NH<sub>3</sub>* + F* → NH<sub>2</sub>* + HF* on Mo(110) predosed to 7.1 F per nm² (1.12 nm² cell) was studied in RPBE//rev-vdW-DF2 (remark: the layer rearranges into a higher form than its reference, and a lower one may exist), where its reaction barrier referenced to the separately adsorbed reactants equals 0.99 eV and its coverage-induced shift of the transition-state energy from its clean-surface value, both relative to the gas phase equals 0.56 eV.
cyclo[CH(O)CHCH<sub>2</sub>CHCHCH]_ad + O_ad → cyclo[CCH(O)CHCH<sub>2</sub>CHCH]_ad + OH_ad on the (211) surface of Ir was studied in rev-vdW-DF2 (remark: this method missed its lab check), where its reaction barrier referenced to the separately adsorbed reactants equals 1.61 eV.
cyclo[C(CHCH<sub>3</sub>)CHCHCHCH]_ad + O_ad → cyclo[C(CHCH<sub>2</sub>)CHCHCHCH]_ad + OH_ad on the (211) surface of Rh was studied in rev-vdW-DF2 (remark: this method missed its lab check), where its reaction barrier referenced to the separately adsorbed reactants equals 1.14 eV.
Within r2SCAN+rVV10//rev-vdW-DF2, the reaction Ru(chd)(CO)3* + O* → Ru(cyclo[CH2CHCHCHCHCH])(CO)3* + OH* on Ru(0001) precovered with 5.0 O per nm² (1.59 nm² cell, chd: 1,3-cyclohexadiene) (remark: the same calculation in rev-vdW-DF2 missed its lab check on clean surfaces' barriers) is found to have a reaction barrier referenced to the separately adsorbed reactants of 1.68 eV.
the reaction Al(C2H5)2* + ScCl3* → Al(C2H5)2Cl* + ScCl2* on Al/Sc-terminated Al3Sc(111) was studied in rev-vdW-DF2 (remark: this method missed its lab check; a lower path, on which other bonds change too, may exist; only an estimate, as no saddle converged), where its reaction barrier referenced to the separately adsorbed reactants equals 1.03 eV.